First-principles data

We ran RPA on RPBE's orbitals, for r²SCAN's lowest face on TiMoC2 in R-3m and found that its γ<sub>RPA</sub> is 1.77 J m⁻². When Heusler Fe<sub>2</sub>TiSi is calculated with RPA on RPBE's orbitals, for r²SCAN's lowest face, the γ<sub>RPA</sub> is 2.91 J m⁻². We ran RPA on RPBE's orbitals, for r²SCAN's lowest face on CaPd<sub>2</sub>Ge<sub>2</sub> in No. 139 and found that its γ<sub>RPA</sub> is 1.07 J m⁻². We ran RPA on RPBE's orbitals, for r²SCAN's lowest face on Os<sub>3</sub>PtAl<sub>4</sub> in No. 123 and found that its γ<sub>RPA</sub> is 2.44 J m⁻². We ran RPA on RPBE's orbitals, for r²SCAN's lowest face on fluorite-type CoSi<sub>2</sub> in No. 225 and found that its γ<sub>RPA</sub> is 1.74 J m⁻². We ran RPA on RPBE's orbitals, for r²SCAN's lowest face on zinc-blende ZnS in F-43m and found that its γ<sub>RPA</sub> is 0.61 J m⁻². When cubic BaSnO<sub>3</sub> is calculated with RPA on RPBE's orbitals, for r²SCAN+rVV10's lowest face, the γ<sub>RPA</sub> is 1.34 J m⁻². We ran RPA on RPBE's orbitals, for r²SCAN's lowest face on rock-salt LaP in Fm-3m and found that its γ<sub>RPA</sub> is 0.81 J m⁻². We ran RPA on RPBE's orbitals, for r²SCAN's lowest face on Tb2RuAl4Si2 in I4/mmm and found that its γ<sub>RPA</sub> is 1.15 J m⁻². When TiNbB<sub>2</sub> in No. 38 is calculated with RPA on RPBE's orbitals, for r²SCAN+rVV10's lowest face, the γ<sub>RPA</sub> is 2.97 J m⁻². When MoBe4 in I4/mmm is calculated with RPA on RPBE's orbitals, for r²SCAN's lowest face, the γ<sub>RPA</sub> is 2.27 J m⁻². When MgPdIn<sub>3</sub> in No. 107 is calculated with RPA on RPBE's orbitals, for r²SCAN+rVV10's lowest face, the γ<sub>RPA</sub> is 0.59 J m⁻². We ran RPA on RPBE's orbitals, for r²SCAN's lowest face on MoCrAl2B2 in Amm2 and found that its γ<sub>RPA</sub> is 1.83 J m⁻². When Ni<sub>2</sub>CuIn in No. 225 is calculated with RPA on RPBE's orbitals, for r²SCAN's lowest face, the γ<sub>RPA</sub> is 1.64 J m⁻². We ran RPA on RPBE's orbitals, for r²SCAN's lowest face on Ti<sub>5</sub>Mo in No. 2 and found that its γ<sub>RPA</sub> is 2.07 J m⁻². When LiPdBi in F-43m is calculated with RPA on RPBE's orbitals, for r²SCAN's lowest face, the γ<sub>RPA</sub> is 0.75 J m⁻². When Sc<sub>2</sub>CO in No. 166 is calculated with RPA on RPBE's orbitals, for r²SCAN's lowest face, the γ<sub>RPA</sub> is 1.41 J m⁻². When ZrIn in No. 123 is calculated with RPA on RPBE's orbitals, for r²SCAN's lowest face, the γ<sub>RPA</sub> is 1.49 J m⁻². When Mg3WO6 in R3 is calculated with RPA on RPBE's orbitals, for r²SCAN+rVV10's lowest face, the γ<sub>RPA</sub> is 1.08 J m⁻². When zinc blende MgS is calculated with RPA on RPBE's orbitals, for r²SCAN+rVV10's lowest face, the γ<sub>RPA</sub> is 0.73 J m⁻². When CaGe in Cmcm is calculated with RPA on RPBE's orbitals, for r²SCAN's lowest face, the γ<sub>RPA</sub> is 0.63 J m⁻². When CaHfN<sub>2</sub> in No. 166 is calculated with RPA on RPBE's orbitals, for r²SCAN+rVV10's lowest face, the γ<sub>RPA</sub> is 1.24 J m⁻². We ran RPA on RPBE's orbitals, for r²SCAN+rVV10's lowest face on LaSnBi in No. 129 and found that its γ<sub>RPA</sub> is 0.58 J m⁻². We ran RPA on RPBE's orbitals, for r²SCAN+rVV10's lowest face on tetragonal double perovskite Sr<sub>2</sub>GaSbO<sub>6</sub> and found that its γ<sub>RPA</sub> is 1.40 J m⁻².